DFT results

Crystal, Symmetry, Functional, Result
Ti6IrZn, "Pm-3, cubic", r²SCAN, Bader volume averaged over Ti sites 12.8 Å^3; Bader volume averaged over Ir sites 28.7 Å^3; Bader volume averaged over Zn sites 21.4 Å^3
Li2CePuS4, P2/m, HSE06, calculated minimum direct band gap 2.02 eV
Ce3Mg2Pt3Ga, Amm2, r²SCAN, Js 0.18 T; spin polarisation P(EF) 46 %
BaAg2In3, "C2/m, monoclinic", r²SCAN, Bader volume averaged over Ba sites 28.5 Å^3; Bader volume averaged over Ag sites 25.5 Å^3; Bader volume averaged over In sites 26.1 Å^3
α-V5As3, -, r²SCAN, "resistivity × MFP, worst axis 36.5 ×10⁻¹⁶ Ω m²"
CsRbHI3, "Cmcm, orthorhombic", r2SCAN+rVV10, abs(CQ) for Rb 17.1 MHz; max. NQR freq. (Rb) 8.57 MHz; EFG Vzz (H) 0.39 ×10²¹ V/m²; EFG asymmetry (H) 0.05; abs(CQ) for H 0.027 MHz; max. NQR freq. (H) 0.020 MHz
La2Au3Al4Si2, "Cmmm, orthorhombic", r²SCAN, hyperbolic window width 0.00 eV; mean imaginary part of the interband dielectric function from 800 to 2500 nm 33
GaCr2VO6, "R3, rhombohedral", r2SCAN+U shifted to the HSE06 gap, real part of the refractive index at 589 nm with the electric field perpendicular to c 2.25; nc(589 nm) 2.23
CeV2O6(IO3), "Pbcm, orthorhombic", r2SCAN shifted to the HSE06 gap, static index of refraction (electronic only) 2.22; high-frequency dielectric constant 4.94; n(589 nm) 1.78; optical anisotropy Δn in the long-wavelength limit 0.196; double refraction for 589 nm light 0.539; energy at which direct absorption first reaches 1 per micrometre 1.76 eV
Zr3SnN, "Cmcm, orthorhombic", r²SCAN, cell volume per atom 18.4 A^3/atom
CoCr(PO4)2, "P21/m, monoclinic", r2SCAN+U, EFG Vzz (Co) 9.74 ×10²¹ V/m²; EFG asymmetry (Co) 0.15; abs(CQ) for Co 98.9 MHz; max. NQR freq. (Co) 21.1 MHz; EFG Vzz (Cr) -3.98 ×10²¹ V/m²; EFG asymmetry (Cr) 0.25
Sc3O3Se, "R-3, rhombohedral", r²SCAN, abs(CQ) for O 1.09 MHz; max. NQR freq. (O) 0.315 MHz; EFG Vzz (Se) 4.47 ×10²¹ V/m²; EFG asymmetry (Se) 0.00